DFT results

We ran DFT (PBE) on ordered In$_2$S$_{2.5}$Se$_{0.5}$ in C2 (under 4 GPa) and found that its atomic volume is 22.2 Å³ per atom.
When iron monoxide in I$\bar{4}$m2 (under 6 GPa) is calculated with DFT-LDA, the (V − V$_0$)/V$_0$ is -7.671 %.
When indium sulphide in Cc is calculated with HSE06@PBE, the theoretical bandgap energy is 1.94 eV. Experimentally, In2S3 (I41/amd) has a band gap of 2.1 eV.
When rhombohedral perovskite lanthanum aluminum oxide (under 3 GPa) is calculated with r2SCAN meta-GGA, the theoretical lowest direct bandgap is 4.562 eV. Measurements on LaAlO3 (perovskite, R-3c) at ambient pressure find a band gap of 5.6 eV.